DFT results

compound  symmetry  theory  result
HfSiS4  I4_1/amd, #141  BEEF-vdW  lowest optical phonon at the zone centre (negative if imaginary) -48.70 cm⁻¹
Mg2Cd2Hg2TeS5  C2, #5  EV93  computed smallest direct gap 1.311 eV
WAl  P4/nmm, #129  DFT (LDA)  density of states within about 0.2 eV of the Fermi level 0.465 states/eV per atom; mean Fermi velocity 4.350 10⁵ m/s
Ti2WAl3  P2/m, #10  r2SCAN+D3(BJ)  density of states within about 0.4 eV of the Fermi level 0.570 states/eV per atom